Computed values

SiGe (space group Pmma) was studied in HSEsol (remark: doubtful: it includes the strain energy of another functional's geometry), where its energy difference ΔE with respect to the zincblende phase equals -3.27 meV per atom.